Computed values

formula, system, functional, remark, energy measured from the midpoint of the two neighbouring charge states' energies (never thermodynamically stable if positive) [eV]
"gallium zinc oxide (amorphous, 1 Ga per 2 Zn)", "O vacancy (charge +1; the missing O was bonded to 4 Zn; nearest metals Zn at 1.7 Å, Zn at 2.1 Å, Zn at 2.1 Å, Zn at 2.6 Å and Zn at 3.2 Å)", DFT-HSE06, not checked against measurements; a learned potential made the glass, 0.51
amorphous InGaZnO4, "O vacancy (charge +1; the missing O was bonded to 3 In and 1 Ga; nearest metals In at 2.1 Å, In at 2.3 Å, Ga at 2.3 Å, In at 2.5 Å and Ga at 3.4 Å)", DFT-HSE06, not checked against measurements; a learned potential made the glass; it may ionize in a larger cell, 0.29